DFT results

K2HgTiTe4 [I-42m], -1.5% biaxial strain in the (001) plane | PBE | out-of-plane strain normal to (001): 0.774 %
SrAg2Si2 [No. 139], +1% biaxial strain in the (001) plane | PBEsol | out-of-plane strain normal to (001): -0.893 %
Ni3Fe [No. 139], -1.2% biaxial strain in the (001) plane | PBEsol | out-of-plane strain normal to (001): 1.375 %
SrPbZr2O6 [No. 121], -1.5% biaxial strain in the (001) plane | PBEsol | out-of-plane strain normal to (001): 0.961 %